r²SCAN+rVV10, without spin-orbit coupling, averaged at 300 K, over all directions predicts that BaB2Se6 (space group Cmce) has a mean hole mass of 0.71 mₑ.
r2SCAN gives Ni3GeSi5 (space group P4/nmm) a magnetic moment of 0.00 μB per atom.
r2SCAN predicts that K11La13N2S23 (space group Pm) has a density of 3.64 g/cm³, an energy above competing phases of 37 meV/atom and a cohesive energy of 4.94 eV/atom.
r²SCAN+D4 gives alpha-arsenic tritelluride a formation energy of 0.00 eV per atom. As measured, it has a formation enthalpy of -9 kcal/mol (298 K).
r2SCAN gives RbMgBO3 (space group P21/c) a volume of 15.0 Å³ per atom.
r²SCAN+U, scaled to measurement gives Ca2BiVO6 (space group Cmc21) an energy of Mn²⁺'s emission from r2SCAN+U of 1.84 eV.
a fit to the RPA's screening (on r²SCAN's bands) predicts that NaLiAl2O4 (space group P2/m) has an inverse range of the screening of 1.46 Å⁻¹.
r2SCAN gives a Co6GeSi(21-30) slab (space group P-6m2) a surface energy of 1.71 J/m².
r2SCAN gives AlNbReO6 (space group Cmmm) (NSP calculation) a density of 7.09 g/cm³ and a cohesive energy of 6.37 eV/atom.
HSE06 gives chalcopyrite CuInS2 (space group I-42d) a computed band gap of 1.20 eV. Measurements on it find a band gap of 1.56 eV.
r2SCAN gives a TaNbC(01-11) slab (space group P3m1) a surface energy of 2.58 J/m².
r2SCAN predicts that Ta2VAu2C2 (space group R-3m) has a magnetic moment of 0.00 μB per atom.